Compound & Symmetry & Case & Theory & Calculated band gap [eV] \\
\hline
W₅Mo & #164 & lattice parameters set to Ta₅Mo values & PBEsol & 0.00 \\
HfTiNi₂Si₈ & #10 & - & AM05 & 0.00 \\